Calculated properties

compound & symmetry & theory & average net Bader charge per Rb atom [e] & average net Bader charge per Ca atom [e] & average net Bader charge per V atom [e] & average net Bader charge per O atom [e] \\
\hline
Rb$_{2}$CaV$_{2}$O$_{7}$ & P2$_{1}$/c, #14 & r2SCAN & 0.87 & 1.65 & 2.23 & -1.12 \\